crystal  symmetry  functional  calculated energy band gap [eV]
monoclinic NaCsH₂O₂  #6  DFT (r2SCAN)  3.01